DFT results

Task: estimate the DD-RSH-CAM result for the Co interstitial (Co_i) in 2H-molybdenum diselenide [P63/mmc, #194] (remark: a lower state may be missing; less sure for a partly filled d or f shell; this method missed its lab check).
Answer: transition level above valence band (+2/+1) 0.65 eV and transition level below conduction band (+2/+1) 0.73 eV